DFT results

We ran r2SCAN+rVV10 on Pb4SnS3Te2 (R3m, No. 160) and found that its formation energy from the elements is -0.56 eV atom⁻¹.
We ran HSEsol on a two-dimensional crystal of In2TeSe and found that its calculated lowest direct bandgap is 1.887 eV.